Simulation summary

Al₈SSe₅Te₂ (Pm), +1.5% axial strain in the [100] direction / PBE+D3(BJ) / lattice constant a 6.650 Å / lattice parameter b 3.784 Å / cell parameter along the c axis 16.53 Å / ρ 3.585 g/cm3 / mean NN distance 2.466 Å / minimum first-shell coordination distance d_min of Se 2.448 Å
wurtzite CdSe (P6₃mc), +3% axial strain in the [11-20] direction / LDA / lattice constant a 4.243 Å / cell parameter along the c axis 6.910 Å / ρ 5.773 g/cm3 / mean NN distance 2.609 Å / minimum first-shell coordination distance d_min of Se 2.609 Å / longest Se–neighbour distance in the first coordination sphere 2.621 Å [measured: unstrained CdSe (P63mc): density = 5.66 g/cm³; unstrained CdSe (wurtzite, P63mc): a = 4.3, c = 7.007 Å]